[rev-vdW-DF2] Ti(NH)I4 on N/Ti-terminated TiN(100): shortest interfacial Ti–N bond, adsorbate Ti to surface N = 2.23 angstrom, nearest-neighbor distance from adsorbate Ti to surface Ti = 2.95 angstrom, shortest interfacial I–Ti bond, adsorbate I to surface Ti = 2.81 angstrom, shortest interfacial N–Ti bond, adsorbate N to surface Ti = 1.97 angstrom, longest Ti–I bond in the adsorbed species = 3.03 angstrom, Ti–N bond distance in the adsorbate = 1.84 angstrom